Relaxed structures from a DFT study of interstitial H near the interface of SiO2 on the polar faces of 4H-SiC (model 3)

They can include metastable forms and reference structures, such as a clean host or a free molecule. Learned potentials proposed many of the starting structures, and made any amorphous part.

A periodic cell (C91H9O62Si119, net moment 1 μB), relaxed in r2SCAN:
281
Lattice="11.0972 0 0 -0.4268 11.089 0 -0.2774 0.1456 26.3739" pbc="T T T"
C 8.044 0.803 0.642
C 4.125 4.509 0.62
C 3.311 7.509 0.56
C 0.041 0.074 0.697
C 5.041 1.544 0.7
C 2 2.176 0.742
C 10.142 3.029 0.715
C 7.127 3.771 0.695
C 1.172 5.225 0.733
C 5.538 9.667 0.671
C 9.293 5.991 0.777
C 6.324 6.723 0.774
C 0.348 8.179 0.753
C 2.432 10.459 0.778
C 8.483 8.955 0.892
Si 9.764 1.279 1.252
Si 6.754 2.032 1.308
Si 3.747 2.776 1.262
Si 8.844 4.264 1.309
Si 5.854 5 1.315
Si 2.88 5.761 1.262
Si -0.107 6.469 1.349
Si 5.038 7.966 1.295
Si 2.03 8.658 1.337
Si 10.204 9.445 1.333
Si 4.224 10.898 1.269
Si 0.717 3.52 1.35
Si 8.026 7.222 1.384
Si 7.199 10.193 1.366
Si 1.583 0.537 1.614
C 9.737 1.285 3.183
C 6.734 2.027 3.198
C 3.729 2.77 3.173
C 0.756 3.505 3.225
C 8.861 4.246 3.207
C 5.861 4.989 3.203
C 2.891 5.747 3.172
C -0.092 6.469 3.234
C 5.018 7.954 3.194
C 2.048 8.685 3.226
C 10.181 9.436 3.242
C 7.168 10.18 3.243
C 4.174 10.898 3.186
C 8.017 7.205 3.259
C 1.614 0.549 3.395
Si 6.308 0.306 3.849
Si 8.445 2.516 3.831
Si 5.447 3.264 3.825
Si 2.468 4.016 3.83
Si 4.591 6.23 3.832
Si 3.349 1.053 3.877
Si 0.309 1.799 3.903
Si 10.565 4.75 3.857
Si 7.579 5.478 3.851
Si 1.614 6.957 3.857
Si 9.726 7.708 3.87
Si 6.731 8.443 3.852
Si 3.751 9.18 3.85
Si 0.76 9.888 3.927
Si 8.884 10.658 3.861
C 6.302 0.3 5.741
C 8.442 2.517 5.731
C 5.446 3.261 5.721
C 2.466 4.01 5.729
C 10.576 4.747 5.748
C 7.581 5.475 5.742
C 4.591 6.224 5.728
C 6.725 8.435 5.744
C 3.741 9.18 5.747
C 3.33 1.05 5.763
C 0.325 1.794 5.779
C 1.615 6.962 5.75
C 9.726 7.704 5.762
C 0.763 9.906 5.803
C 8.876 10.653 5.756
Si 1.614 0.557 6.401
Si 9.717 1.288 6.383
Si 6.728 2.027 6.352
Si 3.745 2.779 6.369
Si 0.761 3.521 6.385
Si 8.868 4.246 6.361
Si 5.869 4.989 6.355
Si 2.892 5.731 6.374
Si -0.091 6.474 6.386
Si 8.012 7.205 6.368
Si 5.017 7.944 6.372
Si 2.044 8.678 6.405
Si 10.148 9.421 6.41
Si 7.161 10.155 6.37
Si 4.174 10.9 6.382
C 6.724 2.023 8.233
C 3.735 2.776 8.249
C 8.876 4.251 8.24
C 5.864 4.989 8.238
C 1.606 0.558 8.294
C 9.719 1.284 8.258
C 0.763 3.518 8.273
C 2.884 5.73 8.264
C -0.087 6.48 8.276
C 8.018 7.207 8.251
C 5.011 7.938 8.258
C 2.036 8.68 8.294
C 10.148 9.424 8.3
C 7.16 10.145 8.257
C 4.163 10.896 8.262
Si 7.159 3.756 8.841
Si 10.991 0.061 8.934
Si 8.011 0.786 8.867
Si 5.005 1.54 8.875
Si 2.042 2.286 8.922
Si 10.149 3.006 8.881
Si 4.154 4.493 8.89
Si 1.182 5.244 8.916
Si 9.302 5.983 8.885
Si 6.31 6.717 8.871
Si 3.308 7.444 8.924
Si 0.331 8.2 8.95
Si 8.446 8.919 8.923
Si 5.447 9.662 8.886
Si 2.458 10.406 8.919
C 8.003 0.772 10.737
C 7.162 3.757 10.702
C 6.317 6.718 10.747
C 10.981 0.068 10.844
C 4.993 1.537 10.757
C 2.042 2.293 10.829
C 10.148 2.995 10.758
C 4.144 4.493 10.781
C 1.174 5.246 10.815
C 9.318 5.986 10.77
C 3.296 7.438 10.832
C 8.455 8.908 10.835
C 5.441 9.653 10.768
C 2.45 10.409 10.811
C 0.334 8.213 10.871
Si 6.721 2.023 11.29
Si 8.881 4.25 11.321
Si 5.874 4.988 11.31
Si 1.603 0.564 11.447
Si 9.665 1.296 11.435
Si 0.737 3.521 11.422
Si 8.023 7.162 11.442
Si 5.022 7.923 11.394
Si 7.154 10.14 11.391
Si 4.166 10.892 11.393
Si 3.759 2.784 11.473
Si 2.869 5.707 11.479
Si -0.087 6.482 11.476
Si 2.047 8.701 11.501
Si 10.147 9.442 11.525
C 6.713 1.999 13.099
C 8.905 4.26 13.143
C 5.856 4.99 13.124
C 1.602 0.597 13.329
C 0.704 3.528 13.301
C 5.026 7.886 13.265
C 7.136 10.113 13.262
C 4.18 10.883 13.272
C 9.61 1.306 13.359
C 3.789 2.788 13.449
C 2.862 5.683 13.433
C -0.064 6.495 13.397
C 8.027 7.115 13.365
C 2.077 8.728 13.436
C 10.149 9.47 13.491
Si 6.311 0.33 13.766
Si 6.738 8.356 13.847
Si 3.358 1.031 13.921
Si 0.235 1.805 13.854
Si 8.28 2.658 13.868
Si 5.646 3.305 13.896
Si 10.508 4.769 13.912
Si 7.533 5.27 13.889
Si 4.629 6.142 13.861
Si 2.386 3.923 14.048
Si 1.652 7.003 14.049
Si 9.712 7.691 14.028
Si 3.852 9.161 13.976
Si 8.767 10.671 14.013
Si 0.805 10.002 14.081
C 7.16 3.732 15.114
O 6.391 0.52 15.38
O 3.422 0.859 15.542
O 0.083 1.887 15.466
O 10.2 4.845 15.544
O 4.841 5.928 15.466
H 9.693 7.659 15.51
O 6.706 8.245 15.47
O 4.222 9.119 15.608
O 8.425 10.703 15.642
O 2.048 3.651 15.681
O 1.796 7.201 15.683
O 1.018 10.257 15.725
H 7.164 3.719 16.198
Si 1.01 2.666 16.534
Si 5.548 8.715 16.506
Si 7.058 11.102 16.454
Si 2.404 0.186 16.604
Si 10.515 4.905 17.136
Si 4.72 5.997 17.068
Si 1.886 6.765 17.245
O 1.704 1.464 17.343
O 6.284 9.929 17.288
O 7.774 1.242 17.43
O 0.009 3.449 17.532
O 0.597 5.897 17.506
O 3.186 5.857 17.503
O 5.24 7.48 17.505
O 5.511 4.761 17.724
O 2.745 10.567 17.817
O 9.346 5.504 18.089
O 1.861 7.868 18.426
Si 7.558 1.607 18.972
O 7.077 3.159 19.089
Si 5.747 4.083 19.18
O 10.533 7.699 19.411
Si 2.593 10.574 19.433
Si 9.637 6.335 19.488
O 6.422 0.689 19.695
O 8.97 1.306 19.689
O 4.476 3.199 19.656
Si 0.934 8.26 19.716
O 1.164 9.871 19.817
O 3.823 9.637 19.919
O 8.183 6.76 20.021
O 3.09 0.969 20.088
O 5.957 5.311 20.199
O 5.902 7.97 20.446
O 10.416 5.324 20.489
Si 6.739 6.62 20.715
Si 3.854 2.216 20.799
Si 4.789 8.987 21.033
O 1.389 7.674 21.174
Si 6.28 0.647 21.329
Si 9.159 1.468 21.294
O 9.691 2.969 21.447
O 5.043 1.619 21.729
O 2.876 3.073 21.764
Si 10.311 4.381 21.797
O 5.522 10.218 21.798
O 7.646 1.275 21.922
O 10.192 0.489 21.992
O 3.869 8.107 22.021
O 2.793 5.704 22.095
O 6.949 6.362 22.301
Si 2.508 7.289 22.279
O 0.643 4.24 22.527
Si 2.25 4.277 22.637
O 8.395 9.704 22.669
O 9.269 5.03 22.828
Si 8.075 5.927 23.362
Si 9.516 10.818 23.46
O 8.767 7.245 23.942
O 2.118 7.615 23.863
O 0.389 0.246 23.988
Si 8.304 8.775 23.973
O 2.65 4.211 24.23
O 8.997 0.745 24.37
O 7.414 5.194 24.625
O 4.195 9.005 24.646
O 7.343 2.553 24.66
O 5.178 3.891 24.675
O 6.815 8.792 24.691
O 9.547 9.544 24.69
O 5.91 11.213 24.677
O 4.161 6.331 24.762
Si 3.298 7.696 25.017
Si 7.632 1.038 25.122
Si 3.899 4.761 25.115
Si 6.701 3.893 25.225
Si 5.55 9.706 25.186
Si 0.801 0.453 25.488
O 1.467 2.001 25.751
O 1.798 10.67 25.774
H 4.765 1.678 25.975
H 9.898 3.204 25.99
H 0.841 5.356 26.008
H 0.04 8.331 26.029
H 9.016 6.187 26.058
H 6.109 6.869 26.055
H 8.257 9.136 26.191

A periodic cell (C91H9O62Si119, net moment 1 μB), relaxed in r2SCAN:
281
Lattice="11.0972 0 0 -0.4268 11.089 0 -0.2774 0.1456 26.3739" pbc="T T T"
C 8.034 0.79 0.645
C 4.116 4.484 0.609
C 3.299 7.483 0.568
C 0.029 0.048 0.712
C 5.021 1.528 0.708
C 10.129 3.016 0.727
C 7.128 3.762 0.679
C 1.154 5.217 0.745
C 5.505 9.664 0.683
C 1.96 2.183 0.765
C 9.29 5.973 0.8
C 6.312 6.707 0.768
C 0.356 8.148 0.811
C 2.41 10.406 0.822
C 8.454 8.936 1.061
Si 9.77 1.268 1.268
Si 6.731 2.025 1.31
Si 3.712 2.749 1.253
Si 0.726 3.497 1.34
Si 8.845 4.244 1.322
Si 5.841 4.98 1.307
Si 2.868 5.739 1.257
Si 5.022 7.947 1.297
Si 4.182 10.888 1.286
Si -0.105 6.446 1.378
Si 8.014 7.188 1.392
Si 2.041 8.648 1.365
Si 10.21 9.406 1.372
Si 7.168 10.182 1.374
Si 1.614 0.532 1.604
C 9.726 1.268 3.193
C 6.722 2.017 3.199
C 3.716 2.756 3.175
C 0.742 3.493 3.232
C 8.849 4.228 3.218
C 5.852 4.972 3.198
C 2.882 5.728 3.174
C 5.01 7.94 3.197
C 4.16 10.886 3.201
C -0.102 6.449 3.259
C 8.004 7.182 3.276
C 2.045 8.661 3.256
C 10.176 9.416 3.275
C 7.152 10.172 3.258
C 1.605 0.533 3.397
Si 8.436 2.5 3.836
Si 5.43 3.25 3.823
Si 2.453 3.999 3.83
Si 4.58 6.213 3.831
Si 6.29 0.298 3.857
Si 3.333 1.041 3.885
Si 0.306 1.785 3.902
Si 10.559 4.729 3.866
Si 7.568 5.455 3.859
Si 1.607 6.94 3.869
Si 9.719 7.687 3.885
Si 6.722 8.427 3.857
Si 3.741 9.164 3.863
Si 0.763 9.875 3.938
Si 8.877 10.642 3.869
C 6.291 0.291 5.75
C 8.432 2.502 5.737
C 5.436 3.249 5.724
C 2.456 3.996 5.735
C 4.582 6.211 5.731
C 3.32 1.038 5.772
C 0.315 1.78 5.784
C 10.565 4.731 5.76
C 7.57 5.459 5.751
C 1.607 6.945 5.764
C 9.716 7.688 5.777
C 6.716 8.422 5.751
C 3.736 9.167 5.759
C 0.757 9.893 5.815
C 8.865 10.64 5.765
Si 1.604 0.545 6.406
Si 9.708 1.276 6.386
Si 6.718 2.016 6.356
Si 3.734 2.767 6.371
Si 0.752 3.506 6.388
Si 8.858 4.232 6.367
Si 5.858 4.975 6.358
Si 2.882 5.716 6.378
Si -0.1 6.458 6.393
Si 8.002 7.191 6.374
Si 5.009 7.93 6.377
Si 2.036 8.663 6.412
Si 10.139 9.408 6.415
Si 7.151 10.143 6.374
Si 4.164 10.888 6.388
C 6.715 2.013 8.239
C 8.866 4.239 8.248
C 5.855 4.978 8.244
C 1.598 0.547 8.301
C 9.71 1.273 8.263
C 3.727 2.765 8.255
C 0.755 3.506 8.279
C 2.876 5.717 8.271
C -0.096 6.467 8.285
C 8.007 7.195 8.259
C 5.003 7.926 8.265
C 2.029 8.668 8.302
C 10.139 9.413 8.307
C 7.151 10.134 8.263
C 4.155 10.885 8.27
Si 7.149 3.747 8.844
Si 10.982 0.05 8.936
Si 8.002 0.776 8.869
Si 4.997 1.53 8.877
Si 2.034 2.275 8.924
Si 10.14 2.996 8.883
Si 4.145 4.482 8.894
Si 1.174 5.232 8.919
Si 9.293 5.972 8.889
Si 6.301 6.705 8.876
Si 3.3 7.432 8.928
Si 8.437 8.908 8.925
Si 5.438 9.651 8.889
Si 2.449 10.395 8.921
Si 0.323 8.189 8.951
C 7.994 0.764 10.742
C 7.153 3.749 10.708
C 10.973 0.059 10.849
C 4.985 1.53 10.761
C 2.035 2.283 10.834
C 10.14 2.987 10.764
C 4.136 4.484 10.788
C 1.167 5.236 10.82
C 9.309 5.977 10.776
C 6.309 6.709 10.755
C 3.289 7.428 10.838
C 8.447 8.899 10.84
C 5.433 9.645 10.774
C 2.443 10.401 10.816
C 0.327 8.204 10.873
Si 6.713 2.016 11.291
Si 8.871 4.241 11.322
Si 5.865 4.98 11.316
Si 1.596 0.555 11.447
Si 9.658 1.287 11.436
Si 0.73 3.511 11.422
Si 8.014 7.153 11.446
Si 5.014 7.915 11.397
Si 7.145 10.132 11.392
Si 4.159 10.885 11.393
Si 3.751 2.775 11.474
Si 2.862 5.698 11.482
Si -0.095 6.473 11.474
Si 2.039 8.693 11.499
Si 10.14 9.432 11.524
C 6.706 1.995 13.102
C 8.897 4.253 13.146
C 5.847 4.985 13.133
C 1.595 0.589 13.332
C 0.7 3.518 13.303
C 5.018 7.882 13.271
C 7.13 10.108 13.266
C 4.175 10.88 13.275
C 9.604 1.299 13.363
C 2.855 5.677 13.442
C -0.072 6.487 13.396
C 8.018 7.109 13.375
C 2.07 8.722 13.436
C 3.782 2.782 13.454
C 10.144 9.46 13.49
Si 6.307 0.328 13.767
Si 3.351 1.025 13.921
Si 0.229 1.796 13.855
Si 8.273 2.652 13.871
Si 5.637 3.299 13.899
Si 10.504 4.76 13.9
Si 7.526 5.264 13.893
Si 4.622 6.14 13.867
Si 6.729 8.352 13.853
Si 2.38 3.916 14.05
Si 1.642 6.997 14.046
Si 9.705 7.683 14.029
Si 3.842 9.16 13.97
Si 8.765 10.661 14.006
Si 0.797 9.994 14.078
C 7.152 3.727 15.12
O 6.402 0.529 15.384
O 3.415 0.853 15.544
O 0.081 1.874 15.469
O 10.204 4.829 15.534
O 4.838 5.944 15.479
H 9.691 7.651 15.512
O 6.689 8.254 15.48
O 4.208 9.14 15.605
O 8.433 10.681 15.641
O 2.045 3.642 15.686
O 1.773 7.201 15.683
O 1.008 10.246 15.725
H 7.158 3.719 16.205
Si 7.074 11.096 16.445
Si 1.009 2.653 16.533
Si 5.53 8.742 16.503
Si 2.395 0.174 16.598
Si 10.512 4.891 17.119
Si 4.696 6.041 17.074
Si 1.863 6.765 17.24
O 1.699 1.449 17.348
O 6.28 9.947 17.292
O 7.838 1.23 17.422
O 0.01 3.441 17.533
O 0.577 5.897 17.516
O 3.164 5.861 17.501
O 5.193 7.527 17.516
O 5.503 4.848 17.781
O 2.737 10.545 17.81
O 9.326 5.496 18.049
O 1.848 7.865 18.427
Si 7.558 1.662 18.928
O 7.025 3.183 19.027
Si 5.718 4.117 19.203
Si 9.647 6.312 19.444
O 10.518 7.697 19.409
Si 2.588 10.556 19.421
O 4.457 3.204 19.646
O 6.491 0.681 19.67
O 8.975 1.557 19.703
Si 0.923 8.248 19.718
O 1.16 9.86 19.827
O 3.832 9.637 19.922
O 8.196 6.712 20.008
O 3.076 0.958 20.062
O 5.98 5.26 20.31
O 10.47 5.269 20.388
O 5.908 7.923 20.447
Si 6.774 6.596 20.749
Si 3.848 2.197 20.772
Si 4.791 8.945 21.019
O 1.372 7.666 21.177
Si 6.275 0.606 21.289
Si 9.042 1.724 21.298
O 5.039 1.567 21.678
O 9.342 3.246 21.663
O 2.906 3.043 21.768
Si 10.333 4.502 21.8
O 5.575 10.17 21.761
O 10.197 0.819 21.947
O 7.626 1.225 21.941
O 3.86 8.077 22.004
O 2.741 5.685 22.087
O 7.07 6.439 22.336
Si 2.489 7.275 22.286
O 0.652 4.103 22.448
Si 2.256 4.24 22.631
O 9.568 5.465 22.819
O 8.833 9.684 22.918
Si 9.559 11.099 23.311
Si 8.2 6.03 23.405
O 2.098 7.616 23.859
O -0.089 11.178 24.036
O 2.673 4.181 24.212
O 8.734 7.327 24.17
Si 8.331 8.85 24.23
O 8.971 0.649 24.422
O 7.594 5.089 24.544
O 7.364 2.536 24.632
O 5.235 3.967 24.639
O 4.168 9.004 24.64
O 6.261 0.175 24.689
O 4.13 6.335 24.747
O 6.782 8.93 24.663
Si 3.266 7.696 25.037
Si 3.91 4.76 25.113
Si 7.575 1.04 25.159
Si 6.749 3.897 25.205
Si 5.475 9.754 25.216
O 9.37 9.407 25.343
Si 0.858 0.423 25.524
H 9.224 10.319 25.621
O 1.392 1.988 25.709
O 1.76 10.55 25.758
H 4.738 1.657 25.984
H 9.886 3.192 26.002
H 0.813 5.358 26.02
H 6.093 6.858 26.048
H 9.03 6.16 26.084
H 0.088 8.283 26.091

A periodic cell (C91H9O62Si119, charge -1), relaxed in r2SCAN:
281
Lattice="11.0972 0 0 -0.4268 11.089 0 -0.2774 0.1456 26.3739" pbc="T T T"
C 0.613 7.714 0.095
C 4.142 4.491 0.607
C 3.299 7.48 0.6
C 0.022 0.124 0.744
C 8.033 0.786 0.677
C 5.022 1.508 0.702
C 7.132 3.755 0.678
C 5.533 9.637 0.689
C 1.973 2.177 0.768
C 10.122 3.021 0.756
C 1.193 5.118 0.76
C 9.281 5.946 0.778
C 6.34 6.717 0.77
C 2.396 10.391 0.802
C 8.606 8.989 0.856
Si 3.719 2.749 1.234
Si -0.084 6.399 1.235
Si 9.765 1.273 1.284
Si 6.728 2.016 1.309
Si 8.84 4.24 1.327
Si 5.861 4.989 1.303
Si 2.879 5.74 1.261
Si 8.061 7.217 1.35
Si 5.005 7.931 1.3
Si 1.794 8.659 1.251
Si 4.173 10.856 1.272
Si 0.733 3.455 1.37
Si 7.216 10.172 1.379
Si 10.357 9.52 1.549
Si 1.627 0.527 1.61
C 9.71 1.291 3.219
C 6.714 2.026 3.203
C 3.714 2.764 3.168
C 8.841 4.249 3.221
C 5.854 4.987 3.197
C 2.879 5.73 3.179
C -0.102 6.495 3.171
C 8.012 7.229 3.237
C 5.002 7.943 3.2
C 1.993 8.659 3.209
C 4.148 10.885 3.192
C 0.735 3.498 3.254
C 7.149 10.174 3.253
C 1.598 0.543 3.409
C 10.116 9.483 3.404
Si 6.278 0.298 3.842
Si 8.428 2.522 3.84
Si 5.426 3.262 3.816
Si 2.45 4.007 3.825
Si 10.558 4.764 3.83
Si 7.568 5.491 3.835
Si 4.572 6.223 3.825
Si 1.596 6.957 3.834
Si 6.711 8.443 3.848
Si 3.701 9.157 3.818
Si 3.326 1.047 3.877
Si 0.295 1.792 3.914
Si 9.721 7.724 3.869
Si 0.745 9.881 3.946
Si 8.841 10.681 3.915
C 6.28 0.304 5.745
C 8.421 2.529 5.745
C 5.429 3.266 5.723
C 2.451 4.009 5.736
C 10.56 4.761 5.741
C 7.563 5.489 5.738
C 4.574 6.225 5.73
C 1.593 6.96 5.75
C 6.708 8.441 5.75
C 3.717 9.179 5.741
C 3.313 1.055 5.772
C 0.304 1.794 5.799
C 9.709 7.703 5.774
C 0.752 9.915 5.832
C 8.834 10.678 5.808
Si 6.708 2.032 6.35
Si 5.853 4.995 6.347
Si 1.597 0.562 6.408
Si 9.694 1.303 6.4
Si 3.728 2.782 6.366
Si 0.743 3.527 6.377
Si 8.852 4.261 6.351
Si 2.871 5.733 6.365
Si -0.107 6.479 6.384
Si 7.997 7.214 6.366
Si 4.997 7.948 6.361
Si 2.025 8.677 6.402
Si 10.126 9.432 6.407
Si 7.134 10.164 6.383
Si 4.151 10.898 6.374
C 6.707 2.029 8.239
C 8.861 4.262 8.242
C 5.851 4.996 8.24
C 1.592 0.566 8.308
C 9.703 1.298 8.279
C 3.721 2.782 8.255
C 0.747 3.527 8.277
C 2.869 5.736 8.267
C -0.102 6.486 8.284
C 8.001 7.215 8.258
C 4.995 7.945 8.262
C 2.022 8.683 8.303
C 10.13 9.432 8.31
C 7.137 10.151 8.275
C 4.147 10.899 8.267
Si 7.144 3.765 8.837
Si 10.975 0.07 8.936
Si 7.994 0.793 8.871
Si 4.989 1.545 8.872
Si 2.026 2.295 8.919
Si 10.134 3.019 8.882
Si 4.14 4.5 8.886
Si 1.168 5.252 8.913
Si 9.287 5.992 8.883
Si 6.294 6.725 8.869
Si 3.293 7.449 8.922
Si 0.316 8.208 8.946
Si 8.429 8.928 8.924
Si 5.427 9.667 8.89
Si 2.443 10.411 8.918
C 7.988 0.782 10.747
C 7.149 3.767 10.706
C 4.98 1.546 10.762
C 2.03 2.302 10.835
C 10.135 3.008 10.766
C 4.133 4.502 10.786
C 1.163 5.254 10.82
C 9.304 5.996 10.775
C 6.303 6.727 10.754
C 3.285 7.445 10.84
C 8.441 8.918 10.845
C 5.426 9.661 10.78
C 2.44 10.418 10.819
C 10.969 0.077 10.853
C 0.322 8.222 10.874
Si 6.707 2.034 11.29
Si 8.866 4.26 11.319
Si 5.861 4.998 11.312
Si 1.592 0.572 11.445
Si 9.653 1.306 11.434
Si 0.726 3.529 11.42
Si 8.009 7.172 11.443
Si 5.009 7.931 11.398
Si 7.139 10.15 11.395
Si 4.156 10.903 11.397
Si 3.747 2.792 11.47
Si 2.859 5.714 11.479
Si -0.099 6.492 11.47
Si 2.036 8.709 11.497
Si 10.135 9.45 11.522
C 6.702 2.014 13.104
C 8.893 4.271 13.144
C 5.845 5.003 13.131
C 1.594 0.605 13.333
C 0.697 3.534 13.304
C 5.016 7.898 13.276
C 7.126 10.127 13.274
C 4.177 10.9 13.284
C 9.6 1.316 13.365
C 2.854 5.692 13.445
C -0.074 6.503 13.396
C 8.014 7.127 13.376
C 2.068 8.738 13.438
C 3.779 2.798 13.456
C 10.142 9.477 13.492
Si 6.309 0.351 13.781
Si 3.348 1.042 13.925
Si 0.227 1.811 13.853
Si 8.271 2.671 13.87
Si 5.635 3.317 13.899
Si 10.501 4.776 13.896
Si 7.523 5.283 13.892
Si 4.622 6.156 13.871
Si 6.727 8.37 13.855
Si 1.64 7.012 14.043
Si 9.703 7.699 14.027
Si 3.841 9.178 13.972
Si 8.765 10.678 14.009
Si 2.377 3.931 14.05
Si 0.795 10.009 14.078
C 7.15 3.746 15.121
O 6.428 0.57 15.4
O 0.081 1.88 15.468
O 10.202 4.841 15.531
O 4.85 5.956 15.484
H 9.689 7.664 15.511
O 6.69 8.272 15.484
O 3.412 0.867 15.55
O 4.21 9.163 15.608
O 8.442 10.694 15.646
O 2.041 3.651 15.688
O 1.774 7.21 15.682
O 1.007 10.258 15.727
H 7.156 3.739 16.206
Si 1.006 2.66 16.533
Si 5.532 8.764 16.506
Si 7.093 11.121 16.463
Si 2.394 0.182 16.604
Si 10.51 4.897 17.115
Si 4.708 6.057 17.081
Si 1.869 6.764 17.234
O 6.283 9.969 17.294
O 1.696 1.458 17.351
O 7.897 1.223 17.468
O -0.003 3.443 17.528
O 0.589 5.886 17.51
O 3.174 5.865 17.494
O 5.192 7.549 17.518
O 5.519 4.878 17.806
O 2.732 10.546 17.813
O 9.325 5.512 18.038
O 1.85 7.864 18.417
Si 7.608 1.687 18.968
O 7.057 3.205 19.018
Si 5.741 4.124 19.218
O 10.541 7.657 19.44
Si 2.608 10.544 19.429
Si 9.652 6.281 19.46
O 4.487 3.191 19.642
O 6.528 0.709 19.692
Si 0.947 8.222 19.73
O 9.008 1.612 19.777
O 1.19 9.835 19.848
O 3.872 9.64 19.909
O 8.209 6.691 20.033
O 3.086 0.954 20.056
O 6.001 5.246 20.347
O 10.449 5.175 20.353
O 5.928 7.905 20.48
Si 3.858 2.194 20.77
Si 6.796 6.58 20.798
Si 4.82 8.954 21.029
O 1.414 7.616 21.164
Si 6.292 0.625 21.31
Si 9.074 1.689 21.388
O 5.031 1.555 21.687
O 2.916 3.05 21.753
O 9.469 3.177 21.824
Si 10.377 4.505 21.825
O 5.615 10.178 21.75
O 10.118 0.626 21.989
O 7.611 1.276 21.978
O 3.872 8.125 22.021
O 2.853 5.691 22.068
Si 2.532 7.269 22.294
O 7.105 6.421 22.38
O 0.717 4.189 22.456
Si 2.322 4.269 22.632
O 9.624 5.566 22.755
O 8.783 9.62 23.281
Si 8.251 6.007 23.439
Si 9.512 11.058 23.453
O 2.088 7.587 23.839
O -0.116 11.092 24.108
O 2.724 4.202 24.208
O 8.684 7.27 24.323
O 9.018 0.828 24.451
O 7.757 4.906 24.48
O 6.491 8.63 24.544
Si 8.099 8.743 24.463
O 5.282 4.101 24.603
O 7.157 2.427 24.666
O 4.126 6.395 24.745
O 3.993 9.101 24.685
O 5.962 11.104 24.671
Si 3.94 4.821 25.119
Si 3.209 7.717 25.08
Si 7.595 0.988 25.204
Si 6.761 3.868 25.203
Si 5.406 9.671 25.214
Si 0.817 0.453 25.571
O 1.345 2.032 25.71
H 0.781 7.265 25.66
O 1.761 10.635 25.745
O 8.597 9.437 25.823
H 4.75 1.646 25.977
H 9.892 3.187 26.032
H 0.889 5.196 26.038
H 6.074 6.861 26.049
H -0.4 8.508 26.002
H 8.983 6.097 26.064
